formula; symmetry; case; theory; remark; result
Mo; Im-3m; vacancy-mediated migration of niobium, substituting for Mo, as a complex with a vacant Mo site; RPBE on r2SCAN geometries; not checked against measurements; "3D migration barrier 1.21 eV; E_saddle,max (solute hops) − E_min (solute–vacancy pair) 1.04 eV; vacancy–solute binding energy, positive for attraction -0.02 eV"
SiOCH model surface of methylated a-SiO2 (2.8 Si-CH3/nm², 1.4 OH/nm²); -; "reaction RuCpEt(CO)2 → Ru(C5H5)Et(CO)* + CO (RuCpEt(CO)2 = dicarbonyl(cyclopentadienyl)(ethyl)ruthenium) at a full inhibitor layer of acetic acid (bound by AcOH + OH* → C2H3O2* + H2O; 0.7 per nm²), 1.45 nm² supercell, gas pressure 10 Pa"; transition-state theory on HSE06-D3(BJ)//r2SCAN+rVV10; "not checked against measurements; from a constrained structure, not a true saddle; one patch of a glass that a learned potential made; the slab may have a lower form; with estimated vibrations"; "log10 of the net turnover frequency in s⁻¹ at 150 °C, neglecting competing reactions -21.9; log10 of the net turnover frequency in s⁻¹ at 250 °C, neglecting competing reactions -18.0; log10 of the net turnover frequency in s⁻¹ at 350 °C, neglecting competing reactions -15.4"
Si(110), with one H on each top Si atom; -; SiH4 adsorbed, 1.25 nm² cell; HSE06-D3(BJ)//r2SCAN+rVV10; not checked against measurements; non-dissociative adsorption energy (negative if bound) -0.21 eV
BH2 adsorbed on Ru(0001) precovered with 11.8 F per nm²; -; 1.02 nm² cell; rev-vdW-DF2; this method missed its lab check on clean surfaces; "E_f (vs. BH3(g), H2(g)) -1.10 eV; E_ads − E_ads(clean surface), positive if weaker 1.20 eV"
gas-phase ion-pair formation e⁻ + GeMe3Br → GeMe2Br⁺ + CH3⁻ + e⁻; -; -; r2SCAN-D4//ωB97X-D3(BJ); not checked against measurements; thermodynamic threshold energy at 0 K 10.17 eV
isolated neutral Zn–Cs atom pair; -; classical trajectories on the repulsive branch of the lowest potential curve found, at the stated c.m. energy; scalar-relativistic ωB97M-V; not checked against measurements; "elastic momentum-transfer cross section Qm at 100 eV 4.70 Å²; elastic momentum-transfer cross section Qm at 300 eV 2.92 Å²; elastic momentum-transfer cross section Qm at 1000 eV 1.64 Å²; elastic momentum-transfer cross section Qm at 3000 eV 0.860 Å²"
Si–N bond cleavage by aqueous HF2⁻ in the silicon nitride cluster model Si(NH2)2(OH)-NHSiH3; -; 3 additional explicit water molecules, 1 M etchant, associative mechanism; LC-ωPBE-D3(BJ)/SMD//B3LYP-D4; this method missed its lab check; "Gibbs free energy of the reactant complex relative to the separated reactants at 25 °C 15.8 kJ mol⁻¹; Gibbs free energy change at 25 °C from the separated reactants to transition state 1 (Si-F bond-forming step) 39.9 kJ mol⁻¹; ΔG of the first intermediate (adduct) vs. separated reactants at 25 °C -30.6 kJ mol⁻¹; Gibbs free energy change from the separated reactants to the second intermediate, an adduct, at 25 °C 48.9 kJ mol⁻¹; G_rel of the 3rd intermediate (adduct, T = 25 °C, zero at isolated reactants) 12.9 kJ mol⁻¹; Gibbs energy ΔG of the post-reactive complex relative to the reactants at infinite separation (25 °C) -40.2 kJ mol⁻¹"
aqueous Si(OH)F2-OSi(OH)3 + HF reaction (Si–O cleavage, SiO2 cluster model); -; 3 additional explicit H₂O, etchant at 1 mol L⁻¹, alternative pathway (associative) rather than the lowest found; PBE0-D3(BJ)/SMD//B3LYP-D4; this method missed its lab check; maximum Gibbs energy rise from the reactants or any minimum to a later transition state at 25 °C 36.7 kJ mol⁻¹